Calculated properties

At the PBE+D3(BJ) level, LiSb2NbO6 (space group P4mm) shows a density of 5.059 g/cm³, a mean distance to the nearest neighbour of 2.037 Å, a lattice constant a of 3.878 Å, a lattice constant c of 9.591 Å and a mean distance from the Li site to its 4 nearest neighbours of 2.106 Å.